a-Hf0.5Zr0.5O2 on a-SiO2, O atom (bonded to 1 Si at 1.65 Å, 1 Zr at 2.25 Å and 1 Hf at 2.35 Å; 0.9 Å into the amorphous Hf0.5Zr0.5O2 from the interface) in a stack
functional: PBEsol ΔSCF on HSE06 geometries
remark: atoms' shifts narrowly missed their lab check; one small model of the interface
oxygen 1s binding energy minus its average over the interior of the amorphous Hf0.5Zr0.5O2 layer: 0.84 eV
initial-state shift ΔEB of the O 1s level relative to its mean in the interior of the amorphous Hf0.5Zr0.5O2: 0.27 eV
final-state contribution to the O 1s core-level shift relative to the mean line inside the amorphous Hf0.5Zr0.5O2: 0.57 eV

pseudomorphic Ta on clean W-terminated WC(0001)
functional: r²SCAN+rVV10
remark: this method missed its lab check on wetting
differential formation energy per atom of monolayer 1, unstrained bulk metal reference (wetting if negative): -0.06 eV
layer 2 addition energy per atom, relative to the equilibrium bulk metal: 0.06 eV
layer 3 addition energy per atom, relative to the equilibrium bulk metal: 0.11 eV
energy per unit area to cover the bare substrate with one monolayer taken from the bulk metal: -0.14 J/m²
binding energy per atom of the first monolayer relative to free atoms (positive = bound): 8.37 eV

amorphous In2O3, In atom (bonded to 5 O; to 6 O without the defect; 2.41 Å from the defect) at an O vacancy (charge +2; the missing O was bonded to 4 In; nearest metals In at 2.2 Å, In at 2.4 Å, In at 2.4 Å, In at 2.7 Å and In at 4.0 Å)
functional: HSE06 on r²SCAN geometries
remark: such values missed their lab check, which had only other elements; a learned potential made the glass; the sign means little, as η is near 1
C_Q (e²qQ/h) of ¹¹⁵In: -207 MHz

a-SiO2 (4.1 OH/nm²), reaction [CH3O3S]* + MoO2Cl2 → Cl* + [CH3O3S]MoO2Cl at a full inhibitor layer of methanesulfonic acid (bound by MeSO3H + OH* → CH3SO3* + H2O; 3.4 per nm²), less one molecule per cell,, 1.45 nm² supercell, gas pressure 10 Pa
functional: transition-state theory on rev-vdW-DF2//r²SCAN+rVV10
remark: not checked against measurements; one patch of a glass that a learned potential made; the slab has a lower form; with estimated vibrations
log10[k(400 °C)/s⁻¹] for the adsorbed precursor state reacting: 0.7

amorphous indium gallium zinc oxide with an atomic ratio of In:Ga:Zn = 3:1:2, In atom (bonded to 5 O; 3.39 Å from the defect) at an O vacancy (charge 0; the missing O was bonded to 1 In, 1 Ga and 2 Zn; nearest metals Ga at 1.8 Å, Zn at 1.9 Å, Zn at 2.4 Å, In at 2.5 Å and In at 3.4 Å)
functional: r2SCAN
remark: such values missed their lab check, which had only other elements; a learned potential made the glass
C_Q (e²qQ/h) of ¹¹⁵In: 197 MHz
η (EFG): 0.51

gas-phase ion-pair formation e⁻ + AlMeF2 → AlF2⁻ + CH3⁺ + e⁻
functional: r²SCAN-D4//ωB97X-D3(BJ)
remark: not checked against measurements
thermochemical threshold at 0 K: 11.73 eV

bare Co(0001) slab, bis(ethylcyclopentadienyl)ruthenium adsorbed on a full inhibitor layer of butanal (bound by butanal → C4H7O* + ½ H2; 6.1 per nm²), less one molecule per cell,, supercell area of 1.47 nm²
functional: transition-state theory on optB88-vdW//r²SCAN+rVV10
remark: not checked against measurements; the reference layer relaxed to a lower form; with estimated vibrations
decadic logarithm of the molecular desorption rate constant in s⁻¹ at 150 °C: 11.1
decadic logarithm of the molecular desorption rate constant in s⁻¹ at 250 °C: 12.5

hydrogen-passivated Si(100)-2×1 surface with a single H on every dimer atom, C atom (in C2H5O; bonded to 2 H, O and C) of reacted MeCHO (turned into C2H5O (with H from the slab, on Si)), adsorbed at an areal density of 0.85/nm²
functional: r²SCAN on r²SCAN+rVV10 geometries
remark: other products may be lower
Bader atomic charge q(C) in the electronic ground state: 0.53 e
Bader charge on core-ionised C, counting the hole's positive charge: -0.58 e
Bader electron gain ΔN of the adsorbate in response to core ionization (overestimates the transferred charge): 0.17